We ran r2SCAN (VASP) on substitutional Sc on the Si site at the (111) intrinsic stacking fault in Si in No. 227 (charge -1) and found that its Bader charge of Sc (on the site nearest the fault plane) is 1.5 e, its shortest Sc-Si distance (on the site nearest the fault plane) is 2.604 Å, its displacement of Sc off its site (on the site nearest the fault plane) is 0.06 Å, its Bader charge of Sc (far from the fault) is 1.5 e, its shortest Sc-Si distance (far from the fault) is 2.593 Å and its displacement of Sc off its site (far from the fault) is 0.02 Å.
When the point defect V_O in cubic Sc2O3 in No. 206 (charge +2, atom: Sc with 5 O at 1.96 to 2.09 Å, 2.3 Å from the defect) is calculated with r2SCAN meta-GGA, the Bader charge of Sc (ground state) is 2.03 e and the change in the Bader charge of Sc (from the perfect crystal) is -0.05 e.
We ran r2SCAN+rVV10 on single Sc atom on freestanding pristine monolayer MoSe2 in the 1H phase (where it lands) and found that its Bader charge of Sc is 1.07 e, its Hirshfeld moment of Sc is 1.43 μB, its net spin moment is 3 μB, its shortest Sc-Se distance is 2.63 Å and its shortest Sc-Mo distance is 3.43 Å.
We ran r2SCAN+rVV10 on one Sc atom on free-standing monolayer h-BN with a four-atom hole (one B and its three neighbours) (where it lands) and found that its Bader charge of Sc is 1.48 e, its Hirshfeld moment of Sc is 0.39 μB, its net spin moment is 1 μB, its shortest Sc-B distance is 2.32 Å and its shortest Sc-N distance is 2.54 Å.
When a Sc atom (bonded to 15 C) of gaseous tris(cyclopentadienyl)scandium (ScCp3) (isolated molecule) is calculated with r2SCAN on r2SCAN+rVV10 geometries, the Bader charge of Sc (ground state) is 1.79 e and the Bader charge of Sc (with the core hole, counting its charge) is 1.62 e.